Simulation summary

When an extra N atom in amorphous Ti35Al15N50 (in one cell, at the most stable site, with nearby atoms Al 1.84, Ti 1.89, Ti 2.06, Ti 2.26, Ti 2.40 Å away) is calculated with DFT (r2SCAN) (remark: a learned potential made the glass), the lowest of the three local vibrational mode (LVM) frequencies of N in the frozen host is 318 cm^-1, the frozen-host N vibrational frequency ν2 (second of three in ascending order) is 440 cm^-1 and the highest of the three N vibrational frequencies with host atoms fixed is 767 cm^-1.